Calculated properties

zinc-blende GaAs [F-43m], vacancy of Ga, charge 0, spin 3/2, about C3v symmetry, nucleus: As with 4 Ga at 2.45 to 2.47 Å, 6.9 Å from the atom with the most spin, mean of 6 alike | DD-PBE0 on HSE06 geometries (remark: the isotropic part lacks core polarization) | A_iso(⁷⁵As) 3.67 MHz | ⁷⁵As dipolar hyperfine coupling A_dip (A∥ = A_iso + 2A_dip) 5.87 MHz